First-principles data

At the r2SCAN+rVV10 level, MoTe2(0001) (P63/mmc) with a B6As(0001) (R-3m) overlayer shows a work per unit area to separate the interface into two free surfaces of 0.770 J/m2, a shortest nearest-neighbor distance across the interface of 2.42 Å and an interface dipole (ID) of 0.185 eV. At the r2SCAN+rVV10 with HSE06 band edges level, an AlInAs2(100) (P-4m2) [zincblende (110)]/KI(110) (Fm-3m) junction shows a valence band offset (AlInAs2 relative to KI) of 2.13 eV and a conduction band offset (AlInAs2 relative to KI) of -1.18 eV.